compound & symmetry & case & method & remark & surface energy [J/m²] \\
\hline
dicopper oxide & Pn-3m & (111) surface, film thickness 7.2 Å & PBE+D3(BJ)+U & doubtful: it includes the strain energy of another functional's geometry & 1.1 \\
ZnSiN2 & P3m1 & (11-20) surface, 9.1 Å film & PET-OMat-S (machine-learned potential) & - & 1.0 \\
Cd2ZnTe3 & I-4m2 & (100) surface, film thickness 6.9 Å & PBE+D3 & doubtful: it includes the strain energy of another functional's geometry & 0.4 \\
AuCu2 & P-3m1 & (11-20) surface, film thickness 6.8 Å & PBE+D3(BJ) & doubtful: it includes the strain energy of another functional's geometry & 1.9 \\
wolframite-type InVO4 & P2/c & (010) surface, 11.5 Å film & DFT (PBE) & - & 0.4 \\
magnesium metasilicate ilmenite & - & (0001) surface, film thickness 18.3 Å & PBE+D3(BJ) & doubtful: it includes the strain energy of another functional's geometry & 1.5 \\
ordered Sc0.5In0.5N & R-3m & (11-20) surface, film thickness 8.2 Å & DFT (PBE) & - & 2.0 \\
ordered In0.5Al0.5Sb & I-42d & (110) surface, film thickness 9.0 Å & PET-OMat-S (machine-learned potential) & - & 0.4 \\
Th2Cu & I4/mcm & (101) surface, 11.1 Å film & PET-OMat-S (machine-learned potential) & - & 1.1 \\
W2Mo & Cmmm & (100) surface, film thickness 9.0 Å & DFT (PBEsol) & doubtful: it includes the strain energy of another functional's geometry & 3.4 \\
delafossite PdCoO2 & R-3m & (11-20) surface, film thickness 5.6 Å & SevenNet-0 (machine-learned potential) & - & 0.7 \\
chalcopyrite silver indium diselenide & I-42d & (110) surface, film thickness 12.9 Å & DFT (r2SCAN) & - & 0.3 \\
Ga2AlSb3 & P3m1 & (11-20) surface, film thickness 8.8 Å & PET-MAD-S 1.6 (machine-learned potential) & - & 0.6 \\
CrNi3 & P-6m2 & (11-20) surface, film thickness 3.7 Å & MEAM (force field) & - & 2.0 \\
cobalt ditelluride & Pa-3 & (110) surface, film thickness 8.9 Å & DFT (PBE) & - & 0.5 \\
orthorhombic zirconium ruthenium phosphide & - & (001) surface, film thickness 3.6 Å & DFT (PBE) & doubtful: it includes the strain energy of another functional's geometry & 2.2 \\